silicon-rich hydrogenated amorphous silicon nitride (SiN:H) with 13% H (modelled as Si52N56H16), reaction Si-N + H2O → Si-OH + H-N of one molecule with one Si-N bond, at one 1.78 Å bond picked for a low transition state, with the attacked Si bonded to 3 N and 1 Si, and the leaving N to 3 Si at angles of 103° and 113° to the bond, at the transition state | r2SCAN+rVV10 (remark: the glass is a bond-switching model) | imaginary wavenumber with the rest of the glass held still 960 cm-1 | distance from the attacked Si to the leaving N 2.01 Å | distance from the attacked Si to the molecule's O 1.87 Å | distance from the molecule's O to the transferred H 1.16 Å | distance from the leaving N to the transferred H 1.36 Å
amorphous organosilicate dielectric (SiCOH) averaging 0.33 methyl groups per silicon atom (simulated as Si30C10O55H30), reaction Si-CH3 + HCl → Si-Cl + CH4 of one molecule with one Si-CH3 bond, at one 1.84 Å bond picked for a low product, with the attacked Si bonded to 3 O and 1 C, and the leaving C to 3 H and 1 Si at angles of 111°, 111° and 111° to the bond, at the transition state | r2SCAN+rVV10 (remark: the glass is a bond-switching model) | imaginary wavenumber with the rest of the glass held still 358 cm-1 | distance from the attacked Si to the leaving C 2.21 Å | distance from the attacked Si to the molecule's Cl 2.82 Å | distance from the molecule's Cl to the transferred H 1.82 Å | distance from the leaving C to the transferred H 1.23 Å